Relaxed structures from a DFT study of interstitial Cl near the interface of amorphous Al2O3 on amorphous InGaZnO4

They can include metastable forms and reference structures, such as a clean host or a free molecule. Learned potentials proposed many of the starting structures, and made any amorphous part.

A periodic cell (Al52ClGa20In20O158Zn20, charge -1), relaxed in r2SCAN:
271
Lattice="11 0 0 0 11 0 0 0 25.6374" pbc="T T T"
O 7.595 9.479 0.222
O 0.299 9.921 0.244
Ga 8.314 3.759 0.314
In 2.585 3.947 0.486
Zn 6.962 0.247 0.683
Zn 3.573 0.537 0.684
O 5.736 7.184 0.667
In 9.434 9.097 1.048
Ga 5.708 5.296 1.079
O 8.991 5.329 1.101
In 3.602 7.513 1.07
O 1.412 7.724 1.13
O 5.857 3.222 1.171
In 10.971 6.146 1.174
O 3.853 5.387 1.299
O 3.101 2.203 1.63
O 9.098 2.656 1.592
Zn 10.998 2.889 1.638
O 3.372 9.798 1.575
O 0.42 0.971 1.745
Zn 1.496 9.652 1.836
O 0.952 4.458 2.163
O 5.829 0.28 2.336
O 9.666 7.547 2.517
O 8.815 10.603 2.458
Ga 5.815 2.11 2.568
O 6.409 5.537 2.861
Zn 8.464 5.822 2.962
Ga 10.386 0.303 3.101
O 4.329 7.685 3.075
Ga 2.857 2.021 3.425
Zn 8.873 2.864 3.497
O 0.42 9.728 3.475
In 4.295 9.869 3.474
O 1.07 6.695 3.662
O 7.186 2.076 3.796
O 4.61 2.674 3.881
Ga 10.769 7.974 3.943
Zn 5.004 4.692 3.978
Ga 1.343 4.852 3.956
O 2.915 0.346 4.113
In 7.41 10.918 4.13
O 9.382 4.535 4.237
Zn 2.893 7.099 4.24
O 1.633 2.984 4.345
In 6.067 7.323 4.285
O 6.053 9.387 4.436
O 10.106 1.46 4.499
O 3.21 5.17 4.54
O 7.971 6.889 4.952
Zn 1.615 10.193 5.019
O 2.962 8.825 5.074
Ga 5.705 2.416 5.505
O 6.187 4.214 5.523
O 8.798 10.068 5.481
Zn 0.108 2.933 5.646
O 10.714 8.124 5.733
O 6.608 0.9 5.915
O 0.848 4.888 5.862
In 8.292 4.979 5.935
O 5.06 6.801 6.084
In 2.781 4.046 6.367
In 9.757 0.53 6.553
O 4.117 2.33 6.558
In 8.74 8.239 6.605
Zn 0.321 6.521 6.711
O 0.829 10.752 6.705
In 3.886 8.292 6.883
O 9.701 2.616 7.035
Zn 2.705 0.924 7.083
O 1.471 2.525 7.16
O 4.117 10.413 7.226
O 9.441 6.257 7.295
Zn 5.662 5.387 7.36
O 1.784 7.644 7.547
In 6.357 10.841 7.638
O 7.002 8.802 7.657
O 7.45 4.472 7.783
Ga 0.802 9.236 7.807
O 3.986 4.521 8.003
O 8.423 0.396 8.216
O 10.1 8.882 8.425
In 8.059 2.592 8.517
Ga 4.392 2.703 8.524
O 6.055 1.901 8.591
In 0.23 3.029 8.786
Zn 8.616 5.583 8.973
O 4.194 8.329 8.971
O 3.271 1.169 9.092
Ga 3.861 10.229 9.131
O 1.955 9.745 9.245
O 5.939 6.1 9.252
Zn 2.242 7.595 9.542
In 6.319 8.164 9.511
O 10.84 1.156 9.614
O 9.479 3.899 9.617
O 5.676 10.443 9.679
O 1.675 3.853 10.016
Zn 1.508 0.424 10.073
Ga 10.089 7.926 10.103
O 0.493 6.773 10.242
O 8.378 7.131 10.161
In 9.217 10.959 10.163
O 4.524 3.436 10.318
Ga 4.633 5.303 10.262
O 7.984 1.732 10.541
Zn 6.09 1.196 10.562
O 3.194 6.443 10.747
O 10.549 9.462 11.041
Ga 2.914 2.997 11.142
O 2.265 1.327 11.644
In 9.147 3.01 11.64
In 1.198 5.282 11.577
O 5.948 8.374 11.593
Zn 7.3 6.183 11.743
O 3.331 9.347 11.822
Ga 4.296 7.542 11.938
O 8.276 10.216 11.886
O 5.369 5.841 11.964
O 5.106 1.369 12.21
O 10.982 3.477 12.316
O 8.14 4.618 12.432
Zn 3.759 0.092 12.495
O 2.816 4.175 12.532
O 10.359 0.702 12.817
Ga 6.931 9.411 12.765
Ga 10.07 9.78 12.832
Ga 1.063 1.296 13.065
Cl 8.318 7.626 13.304
Zn 4.379 4.822 13.43
Ga 2.365 8.966 13.396
O 0.461 5.629 13.546
O 3.391 7.317 13.493
O 0.585 8.457 13.52
Ga 6.004 1.917 13.704
O 7.871 2.144 13.664
O 2.032 10.875 13.857
O 5.914 3.749 13.988
O 6.15 10.424 14.007
Al 0.06 3.985 14.1
Al 7.74 4.057 14.07
O 0.972 2.474 14.39
Al 0.608 7.007 14.583
O 9.472 10.001 14.58
In 9.314 1.112 14.856
O 9.43 3.734 14.858
O 7.469 5.485 15.162
O 3.154 9.143 15.172
O 4.114 5.587 15.322
O 5.325 1.475 15.423
Al 3.749 7.44 15.355
O 5.633 7.5 15.499
O 1.981 6.733 15.627
O 10.211 7.193 15.619
Al 2.067 10.404 15.704
Al 6.167 10.924 15.682
O 3.054 3.374 15.875
Al 5.806 5.724 15.895
Al 9.852 8.946 15.932
O 0.655 4.266 16.03
Al 1.417 2.516 16.131
Al 2.45 5.044 16.069
Al 8.627 6.497 16.13
O 7.802 0.349 16.238
O 0.484 9.671 16.338
O 2.237 0.987 16.351
O 8.238 8.265 16.421
O 10.545 1.881 16.538
Al 4.601 2.779 16.451
Al 9.826 3.589 16.698
O 5.523 9.765 16.825
O 5.716 4.125 16.857
Al 6.53 8.221 16.899
O 8.079 2.844 17.252
O 9.01 5.156 17.256
O 6.789 6.336 17.447
O 3.893 7.619 17.377
Al 7.295 4.385 17.635
O 2.728 10.144 17.699
Al 7.887 1.184 17.791
O 2.472 5.212 17.851
Al 4.183 9.264 17.855
O 4.286 1.931 17.961
O 1.549 2.587 18.088
Al 0.953 9.579 18.073
Al 2.633 1.045 18.173
Al 2.688 6.855 18.392
O 10.348 3.523 18.532
Al 10.887 1.79 18.643
O 1.349 7.951 18.59
O 10.207 9.113 18.636
O 6.489 0.549 18.675
Al 1.159 4.299 18.697
O 6.728 8.501 18.714
O 0.876 0.207 18.839
O 9.312 0.837 18.781
O 0.145 5.751 19.004
Al 9.466 5.045 19.25
Al 7.229 6.816 19.177
Al 10.694 7.457 19.331
O 7.511 4.701 19.381
O 8.957 6.84 19.405
Al 5.112 1.51 19.492
O 4.548 9.337 19.651
Al 9.475 10.325 19.679
Al 6.379 9.971 19.782
O 3.327 0.876 19.92
O 3.448 6.723 19.988
O 1.919 4.22 20.377
O 5.958 6.378 20.352
O 0.457 1.918 20.461
O 5.984 2.791 20.481
O 7.984 10.17 20.521
Al 0.979 0.203 20.728
Al 4.849 7.754 20.742
Al 6.188 4.615 20.783
O 5.565 0.339 20.899
O 2.06 9.753 20.876
O 9.786 4.691 20.981
Al 3.756 10.452 20.965
Al 2.966 5.461 21.103
O 0.106 7.491 21.062
O 10.432 10.409 21.115
Al 1.32 2.981 21.499
O 6.209 8.754 21.48
O 4.404 4.573 21.665
Al 6.607 1.642 21.824
Al 0.069 5.776 21.83
Al 1.672 8.171 21.797
O 3.626 8.248 22.018
Al 7.597 9.6 22.143
O 1.836 6.277 22.187
O 8.272 2.329 22.262
O 7.2 4.849 22.316
Al 8.874 4.176 22.406
O 2.721 2.443 22.515
O 1.012 0.482 22.552
O 0.474 3.971 22.657
O 3.876 10.915 22.781
Al 4.169 3.357 22.924
Al 10.618 10.25 22.888
O 7.003 0.09 23.019
O 9.071 9.074 23.003
O 5.628 2.378 23.142
O 9.811 5.925 23.125
Al 2.487 0.848 23.322
O 0.783 8.875 23.296
O 5.042 6.441 23.629
Al 4.167 7.914 23.639
Al 6.594 5.758 23.716
Al 9.301 7.459 23.77
Al 5.365 10.825 23.75
Al 8.712 1.713 23.882
O 10.009 0.53 24.207
O 9.325 3.532 24.211
O 7.6 7.162 24.198
Al 0.109 3.948 24.339
O 5.38 9.122 24.265
O 4.082 3.476 24.689
O 2.848 8.05 24.766
O 2.164 0.538 24.983
Al 5.728 2.635 25.028
Al 1.065 8.4 25.021
O 6.717 4.608 25.103
O 5.212 0.805 25.236
O 7.513 1.945 25.188
O 1.01 5.161 25.218
O 10.287 7.67 25.236
Al 6.581 8.218 25.207
O 0.602 2.585 25.346
Al 0.458 0.752 25.512

A periodic cell (Al52ClGa20In20O158Zn20, net moment 1 μB), relaxed in r2SCAN:
271
Lattice="11 0 0 0 11 0 0 0 25.6374" pbc="T T T"
O 7.6 9.486 0.233
Ga 8.325 3.754 0.322
O 0.305 9.924 0.254
In 2.595 3.952 0.505
Zn 6.974 0.253 0.716
Zn 3.579 0.545 0.701
O 5.745 7.184 0.677
Ga 5.716 5.295 1.086
O 9.007 5.327 1.098
In 3.616 7.522 1.078
O 1.426 7.729 1.148
In 9.439 9.107 1.06
O 5.863 3.23 1.181
In 10.984 6.15 1.185
O 3.862 5.392 1.32
O 9.103 2.659 1.613
O 3.365 9.821 1.613
O 3.112 2.205 1.657
Zn 0.005 2.897 1.653
O 0.422 0.975 1.761
Zn 1.49 9.657 1.855
O 0.966 4.466 2.172
O 5.836 0.299 2.369
O 9.655 7.556 2.524
O 8.801 10.62 2.468
Ga 5.803 2.13 2.585
O 6.419 5.545 2.871
Zn 8.472 5.826 2.951
Ga 10.373 0.32 3.112
O 4.336 7.696 3.082
Ga 2.854 2.034 3.45
Zn 8.872 2.879 3.513
O 0.399 9.738 3.484
In 4.272 9.887 3.513
O 1.034 6.694 3.681
O 7.168 2.123 3.828
O 4.605 2.707 3.902
Zn 4.999 4.722 3.984
Ga 1.332 4.856 3.977
Ga 10.743 7.987 3.959
In 7.394 10.935 4.139
O 2.914 0.382 4.203
O 9.401 4.556 4.238
Zn 2.871 7.101 4.192
O 1.612 2.996 4.347
In 6.083 7.343 4.273
O 10.091 1.473 4.517
O 6.035 9.403 4.463
O 3.205 5.184 4.561
O 7.978 6.918 4.97
O 2.914 8.818 5.044
Zn 1.576 10.196 5.041
Ga 5.739 2.452 5.499
O 6.201 4.26 5.544
O 8.774 10.094 5.508
Zn 0.126 2.939 5.654
O 10.701 8.162 5.753
O 6.604 0.918 5.923
O 0.868 4.912 5.903
In 8.317 5.007 5.934
O 5.062 6.808 6.069
In 2.814 4.112 6.417
In 9.736 0.562 6.577
O 4.163 2.404 6.589
In 8.725 8.271 6.627
Zn 0.315 6.554 6.71
O 0.793 10.775 6.723
In 3.863 8.289 6.835
Zn 2.741 0.977 6.977
O 9.723 2.674 7.045
O 4.058 10.423 7.138
O 1.508 2.565 7.162
Zn 5.701 5.429 7.339
O 9.436 6.293 7.296
O 1.756 7.677 7.559
O 6.989 8.833 7.673
In 6.403 10.873 7.654
O 7.461 4.505 7.798
Ga 0.762 9.265 7.831
O 4.041 4.566 8.072
O 8.469 0.447 8.271
In 8.081 2.624 8.53
O 10.097 8.899 8.514
O 6.102 1.865 8.62
Ga 4.453 2.679 8.556
In 0.252 3.116 8.756
O 4.124 8.316 8.928
O 3.26 1.195 9.044
Zn 8.598 5.655 8.969
Ga 3.771 10.233 9.004
O 5.951 6.185 9.227
O 1.905 9.791 9.275
Zn 2.248 7.623 9.537
O 9.543 4.022 9.607
In 6.319 8.271 9.553
O 5.515 10.41 9.608
O 10.883 1.273 9.665
Zn 1.574 0.566 9.978
O 1.68 3.895 10.063
Ga 4.623 5.299 10.131
O 8.377 7.144 10.201
Ga 10.067 7.979 10.201
In 9.313 0.088 10.335
O 4.532 3.447 10.322
O 0.525 6.869 10.321
O 8.058 1.892 10.546
Zn 6.354 0.913 10.635
O 3.201 6.434 10.735
Ga 2.949 3.031 11.159
O 7.598 10.328 11.192
O 10.366 9.472 11.257
In 9.203 3.178 11.593
In 1.259 5.349 11.597
O 5.914 8.301 11.627
O 2.312 1.343 11.676
Zn 7.306 6.236 11.771
O 3.309 9.333 11.81
O 5.379 5.758 11.913
Ga 4.321 7.447 11.944
Zn 3.9 0.053 12.092
O 5.168 1.377 12.135
O 0.069 3.347 12.355
O 8.205 4.705 12.492
O 2.835 4.198 12.569
O 10.213 0.733 12.657
Ga 6.977 9.469 12.652
Ga 0.884 1.496 12.871
Ga 10.692 9.857 13.071
Cl 8.337 7.784 13.248
Zn 4.434 4.792 13.423
Ga 2.43 8.938 13.386
O 0.448 5.553 13.542
O 3.454 7.309 13.512
O 0.698 8.255 13.467
Ga 6.028 1.856 13.679
O 7.876 2.156 13.684
O 1.429 10.693 13.774
O 5.932 3.717 13.963
O 6.316 10.508 13.959
Al 7.757 4.043 14.08
Al 0.091 3.937 14.165
O 0.952 2.386 14.416
Al 0.615 6.907 14.613
O 9.602 10.018 14.57
In 9.303 1.113 14.855
O 9.443 3.708 14.881
O 7.471 5.489 15.145
O 3.115 9.214 15.129
O 4.135 5.567 15.319
O 5.355 1.456 15.411
Al 3.755 7.453 15.375
O 5.631 7.495 15.511
O 2.007 6.703 15.63
O 10.2 7.167 15.602
Al 1.884 10.397 15.587
Al 6.205 10.91 15.666
O 3.074 3.329 15.87
Al 5.818 5.717 15.903
Al 9.839 8.925 15.941
O 0.691 4.242 16.011
Al 1.434 2.468 16.139
Al 2.491 5.007 16.072
Al 8.62 6.474 16.139
O 7.838 0.311 16.252
O 2.228 0.913 16.314
Al 4.626 2.744 16.448
O 8.238 8.255 16.41
O 0.466 9.604 16.381
O 10.548 1.857 16.557
Al 9.816 3.551 16.721
O 5.529 9.757 16.8
O 5.732 4.105 16.851
Al 6.536 8.218 16.904
O 8.084 2.815 17.267
O 9.015 5.129 17.258
O 6.807 6.322 17.445
O 3.879 7.636 17.355
Al 7.3 4.357 17.651
Al 7.899 1.152 17.808
O 2.735 10.13 17.787
O 4.296 1.887 17.949
O 2.485 5.191 17.852
Al 4.197 9.275 17.864
O 1.568 2.55 18.074
Al 0.981 9.557 18.107
Al 2.646 0.992 18.168
Al 2.703 6.841 18.389
O 10.368 3.506 18.537
O 1.351 7.913 18.595
O 6.495 0.524 18.681
Al 10.897 1.766 18.654
Al 1.183 4.265 18.706
O 6.741 8.49 18.712
O 10.219 9.092 18.668
O 9.318 0.823 18.803
O 0.867 0.191 18.854
O 0.159 5.721 19.032
Al 7.238 6.805 19.182
Al 9.472 5.016 19.271
Al 10.7 7.437 19.329
O 7.523 4.683 19.39
O 8.97 6.816 19.405
Al 5.116 1.493 19.497
O 4.571 9.322 19.662
Al 9.49 10.312 19.701
Al 6.393 9.956 19.799
O 3.335 0.873 19.933
O 3.47 6.709 19.98
O 1.941 4.199 20.379
O 5.97 6.365 20.353
O 0.471 1.913 20.469
O 5.987 2.78 20.483
O 7.997 10.154 20.537
Al 0.993 0.196 20.741
Al 6.191 4.602 20.796
Al 4.864 7.743 20.754
O 5.575 0.327 20.908
O 2.073 9.743 20.883
O 9.789 4.67 21.001
Al 3.771 10.449 20.973
Al 2.984 5.448 21.096
O 0.121 7.466 21.068
O 10.449 10.395 21.134
Al 1.339 2.966 21.514
O 6.225 8.738 21.491
O 4.414 4.566 21.674
Al 6.608 1.632 21.834
Al 1.694 8.176 21.815
Al 0.074 5.741 21.857
O 3.635 8.23 22.027
O 1.841 6.274 22.168
Al 7.607 9.59 22.162
O 8.273 2.318 22.27
O 7.202 4.843 22.326
Al 8.864 4.153 22.42
O 2.737 2.434 22.529
O 1.027 0.477 22.563
O 0.506 3.976 22.667
O 3.889 10.903 22.793
Al 4.179 3.354 22.94
Al 10.629 10.248 22.908
O 7.012 0.085 23.032
O 9.085 9.067 23.018
O 9.822 5.923 23.14
O 5.635 2.371 23.154
Al 2.502 0.84 23.337
O 0.794 8.865 23.303
O 5.047 6.434 23.637
Al 6.603 5.757 23.728
Al 4.181 7.911 23.652
Al 9.31 7.454 23.791
Al 5.376 10.823 23.77
Al 8.714 1.7 23.891
O 10.019 0.527 24.216
O 9.337 3.523 24.21
O 7.608 7.16 24.21
Al 0.119 3.948 24.35
O 5.391 9.118 24.276
O 4.091 3.476 24.705
O 2.858 8.054 24.777
O 2.172 0.538 24.998
Al 5.737 2.634 25.042
Al 1.074 8.401 25.037
O 6.729 4.606 25.112
O 7.523 1.946 25.203
O 1.022 5.164 25.224
Al 6.594 8.219 25.221
O 5.222 0.804 25.257
O 10.299 7.671 25.252
O 0.609 2.587 25.361
Al 0.467 0.756 25.527

A periodic cell (Al52ClGa20In20O158Zn20, net moment 1 μB), relaxed in r2SCAN:
271
Lattice="11 0 0 0 11 0 0 0 25.6374" pbc="T T T"
O 7.596 9.476 0.225
O 0.298 9.915 0.244
Ga 8.316 3.749 0.315
In 2.589 3.943 0.494
Zn 6.969 0.246 0.695
Zn 3.572 0.533 0.687
O 5.734 7.178 0.673
Ga 5.71 5.29 1.084
O 8.995 5.321 1.097
In 3.602 7.507 1.078
O 1.413 7.719 1.137
In 9.434 9.093 1.053
O 5.86 3.22 1.175
In 10.974 6.139 1.175
O 3.855 5.381 1.315
O 3.108 2.197 1.639
O 9.1 2.649 1.597
Zn 0 2.885 1.641
O 3.371 9.797 1.587
O 0.424 0.966 1.748
Zn 1.494 9.65 1.838
O 0.957 4.454 2.167
O 5.839 0.284 2.354
O 9.662 7.543 2.521
O 8.808 10.607 2.458
Ga 5.808 2.115 2.575
O 6.409 5.533 2.871
Zn 8.464 5.819 2.953
Ga 10.381 0.303 3.1
O 4.328 7.682 3.086
Ga 2.855 2.02 3.432
Zn 8.871 2.864 3.497
O 0.414 9.727 3.477
In 4.291 9.869 3.484
O 1.061 6.69 3.675
O 7.173 2.099 3.816
O 4.605 2.686 3.892
Ga 10.763 7.974 3.946
Zn 4.993 4.701 3.976
Ga 1.342 4.849 3.963
O 2.923 0.353 4.14
In 7.398 10.922 4.128
O 9.385 4.537 4.234
Zn 2.882 7.103 4.238
In 6.067 7.325 4.291
O 1.632 2.985 4.352
O 10.103 1.462 4.501
O 6.045 9.389 4.455
O 3.207 5.176 4.563
O 7.97 6.893 4.964
Zn 1.608 10.195 5.017
O 2.954 8.825 5.08
Ga 5.71 2.423 5.502
O 6.174 4.231 5.548
O 8.789 10.068 5.476
Zn 0.115 2.927 5.65
O 10.713 8.132 5.74
O 6.607 0.907 5.922
O 0.848 4.885 5.877
In 8.307 4.985 5.931
O 5.067 6.802 6.102
In 2.784 4.062 6.389
In 9.749 0.532 6.54
O 4.124 2.35 6.577
In 8.735 8.243 6.599
Zn 0.322 6.524 6.706
O 0.824 10.759 6.705
In 3.881 8.291 6.883
O 9.706 2.618 7.041
Zn 2.708 0.924 7.074
O 1.482 2.529 7.17
O 4.118 10.411 7.232
Zn 5.682 5.372 7.341
O 9.445 6.26 7.298
O 1.78 7.647 7.546
In 6.354 10.838 7.635
O 7 8.803 7.656
O 7.459 4.477 7.785
Ga 0.792 9.238 7.795
O 4 4.535 8.046
O 8.422 0.396 8.211
O 10.091 8.893 8.428
In 8.059 2.584 8.517
Ga 4.391 2.682 8.532
O 6.057 1.891 8.603
In 0.227 3.022 8.783
Zn 8.637 5.58 8.971
O 4.185 8.322 8.98
O 3.264 1.157 9.096
Ga 3.855 10.226 9.134
O 5.935 6.093 9.245
O 1.946 9.738 9.244
Zn 2.223 7.608 9.537
In 6.319 8.165 9.502
O 10.833 1.168 9.647
O 9.476 3.895 9.618
O 5.673 10.427 9.686
O 1.669 3.856 10.02
Zn 1.499 0.415 10.075
Ga 10.079 7.933 10.1
Ga 4.575 5.281 10.175
O 0.48 6.776 10.231
O 8.371 7.127 10.155
In 9.212 10.947 10.152
O 4.51 3.416 10.324
O 7.983 1.721 10.544
Zn 6.092 1.181 10.565
O 3.174 6.435 10.727
O 10.55 9.463 11.044
Ga 2.899 2.987 11.14
In 9.147 2.998 11.634
In 1.166 5.285 11.565
O 5.961 8.317 11.594
O 2.26 1.322 11.65
Zn 7.285 6.174 11.721
O 3.338 9.335 11.818
O 5.348 5.795 11.915
Ga 4.279 7.535 11.908
O 8.269 10.201 11.88
O 5.101 1.363 12.207
O 10.97 3.498 12.311
O 8.127 4.611 12.42
Zn 3.76 0.083 12.506
O 2.821 4.191 12.527
O 10.353 0.703 12.836
Ga 6.932 9.386 12.766
Ga 10.063 9.775 12.83
Ga 1.066 1.271 13.077
Cl 8.323 7.604 13.296
Zn 4.388 4.842 13.407
Ga 2.37 8.949 13.39
O 0.471 5.63 13.542
O 3.407 7.294 13.478
O 0.59 8.45 13.518
Ga 6.002 1.917 13.691
O 7.864 2.15 13.671
O 2.044 10.86 13.854
O 5.911 3.763 13.966
O 6.142 10.406 13.997
Al 0.068 3.988 14.098
Al 7.752 4.056 14.068
O 1.007 2.49 14.368
Al 0.614 7.004 14.584
O 9.463 9.986 14.576
O 9.437 3.737 14.85
In 9.306 1.099 14.857
O 7.473 5.475 15.162
O 3.161 9.127 15.158
O 4.123 5.573 15.309
Al 3.757 7.429 15.35
O 5.329 1.477 15.406
O 5.638 7.489 15.496
O 1.992 6.726 15.62
O 10.217 7.184 15.621
Al 2.078 10.388 15.706
Al 6.164 10.916 15.67
O 3.06 3.369 15.875
Al 5.812 5.715 15.897
Al 9.854 8.937 15.929
O 0.659 4.261 16.023
Al 1.421 2.508 16.121
Al 2.451 5.037 16.065
Al 8.632 6.488 16.128
O 7.797 0.343 16.232
O 2.243 0.978 16.341
O 0.488 9.663 16.33
Al 4.603 2.769 16.45
O 8.242 8.254 16.419
O 10.552 1.876 16.514
Al 9.832 3.583 16.691
O 5.724 4.112 16.848
O 5.524 9.758 16.818
Al 6.535 8.216 16.898
O 8.089 2.836 17.245
O 9.018 5.149 17.257
O 6.792 6.325 17.447
O 3.899 7.61 17.371
Al 7.301 4.375 17.633
O 2.731 10.13 17.683
Al 7.889 1.176 17.788
O 2.466 5.206 17.848
Al 4.189 9.256 17.855
O 4.291 1.916 17.954
O 1.552 2.575 18.081
Al 0.954 9.571 18.065
Al 2.638 1.035 18.167
Al 2.693 6.85 18.386
O 10.356 3.515 18.526
Al 10.894 1.78 18.646
O 1.345 7.938 18.576
O 10.206 9.105 18.629
O 6.494 0.541 18.674
Al 1.167 4.28 18.698
O 6.733 8.493 18.711
O 0.883 0.197 18.834
O 9.32 0.828 18.771
O 0.149 5.737 19.025
Al 7.228 6.808 19.177
Al 9.46 5.026 19.258
Al 10.691 7.452 19.311
O 7.516 4.691 19.38
O 8.961 6.829 19.407
Al 5.117 1.503 19.489
O 4.55 9.329 19.649
Al 9.477 10.319 19.677
Al 6.383 9.962 19.783
O 3.328 0.87 19.913
O 3.448 6.716 19.983
O 5.957 6.367 20.348
O 1.921 4.208 20.376
O 0.46 1.908 20.459
O 5.985 2.784 20.48
O 7.989 10.166 20.523
Al 0.989 0.19 20.725
Al 4.852 7.746 20.744
Al 6.185 4.606 20.786
O 5.564 0.331 20.895
O 2.073 9.744 20.873
O 9.782 4.672 20.987
O 0.122 7.472 21.049
Al 3.768 10.454 20.964
Al 2.971 5.449 21.093
O 10.445 10.384 21.107
Al 1.325 2.966 21.503
O 6.212 8.747 21.473
O 4.402 4.564 21.665
Al 6.603 1.633 21.827
Al 0.064 5.743 21.843
Al 1.693 8.177 21.806
O 3.628 8.228 22.025
Al 7.598 9.592 22.145
O 1.827 6.274 22.166
O 8.269 2.317 22.262
O 7.196 4.842 22.317
Al 8.86 4.156 22.409
O 1.017 0.473 22.546
O 2.725 2.432 22.516
O 0.489 3.972 22.657
O 3.881 10.905 22.781
Al 4.17 3.351 22.93
Al 10.62 10.243 22.888
O 7.001 0.082 23.019
O 9.076 9.064 22.998
O 5.628 2.371 23.145
O 9.809 5.926 23.122
Al 2.49 0.836 23.324
O 0.786 8.863 23.291
O 5.039 6.427 23.632
Al 4.171 7.903 23.648
Al 6.594 5.751 23.722
Al 9.297 7.453 23.778
Al 5.366 10.817 23.76
Al 8.712 1.702 23.883
O 10.012 0.521 24.202
O 9.329 3.524 24.204
O 7.598 7.157 24.202
Al 0.113 3.938 24.342
O 5.381 9.112 24.269
O 4.082 3.469 24.695
O 2.846 8.04 24.769
O 2.164 0.528 24.984
Al 5.729 2.628 25.033
Al 1.064 8.393 25.025
O 6.72 4.601 25.106
O 5.215 0.798 25.245
O 7.516 1.94 25.191
O 1.013 5.154 25.218
O 10.289 7.664 25.239
Al 6.583 8.213 25.215
O 0.602 2.576 25.348
Al 0.46 0.745 25.514
